Computed values

With DFT (PBEsol), we obtain for N substituting for O in RbTlO (space group P4/nmm) (1 in 8) an energy of substitution of 4.83 eV. With SevenNet-0 (machine-learned potential), we obtain for substitutional Bi on the Te site (Bi(Te)) in 2H-WTe₂ (1 in 16) (remark: doubtful: it includes the strain energy of another functional's geometry) an energy of substitution of 0.94 eV. Calculations on Bi substituting for Sn in GeSiCSn (space group P3m1) (1 in 9) with DFT-LDA (remark: doubtful: it includes the strain energy of another functional's geometry) yield an energy of substitution of 1.63 eV. Calculations on substitutional Si on the Ga site (Si(Ga)) in rhombohedral InGaAl₂O₆ (space group #146) (1 in 4) with DFT-LDA (remark: doubtful: it includes the strain energy of another functional's geometry) yield an energy of substitution of -0.03 eV.